Calculated properties

[rev-vdW-DF2] Mo(PF3)4* → Mo(PF3)3* + PF3* on Si-terminated tetragonal MoSi2(112) (remark: this method missed its lab check; the surface itself rearranges): forward barrier Ea,fwd, referenced to the adsorbed reactant = 0.35 eV